Computed values

monoclinic HfO2 (P21/c), As on O's site, threefold O site, charge +5, As relaxed off the site, like an interstitial beside a vacancy by HSE06 => smallest eigenvalue of the on-site force-constant matrix of As 18.7 eV/Å², on-site IFC of As (intermediate axis) 24.5 eV/Å², maximum principal value of the onsite force-constant tensor Φ_ii of the arsenic atom 39.4 eV/Å²
ZnInGaO4 (R3m), interstitial As, ordered model, charge +3 by r²SCAN (remark: rough, as an atom is too loosely held to be harmonic) => smallest eigenvalue of the on-site force-constant matrix of As 23.7 eV/Å², on-site IFC of As (intermediate axis) 23.7 eV/Å², maximum principal value of the onsite force-constant tensor Φ_ii of the arsenic atom 26.7 eV/Å²